Calculated properties

GaSF (R3m), at 2 GPa
functional: CHGNet 0.3.0+D3(BJ) (machine-learned potential)
wavenumber of the lowest-lying optical phonon at the Brillouin zone centre (negative if imaginary): 102.0 cm^-1

LaLuO3 (Pnma), +2% uniaxial strain along [100], other dimensions held
functional: r2SCAN meta-GGA
remark: without LO-TO splitting
top zone-centre optical mode: 612 cm^-1